Simulation summary

amorphous C55Si25H20 at 2.339 g/cm³ was studied in r²SCAN+rVV10 (remark: a learned potential made the glass), where its E-modulus equals 187 GPa, its bond length (mean) equals 1.781 Å, its formation energy relative to the pure elements equals 0.280 eV/atom and its calculated pressure equals 0.76 GPa.